monoclinic SeSi<sub>2</sub> (P2/c) was studied in r2SCAN, where its net magnetic moment μ equals 0.00 μB/atom. Within r²SCAN+U, monoclinic Cr<sub>2</sub>LiO<sub>16</sub>P<sub>5</sub> (Pc) (remark: the magnetic order is undecided) is found to have a net magnetic moment μ of 0.00 μB/atom. UCo4B (P6/mmm) was studied in r2SCAN, where its net magnetic moment μ equals 0.22 μB/atom. hexagonal Ru<sub>3</sub>Ta (P6<sub>3</sub>/mmc) was studied in r2SCAN, where its net magnetic moment μ equals 0.00 μB/atom.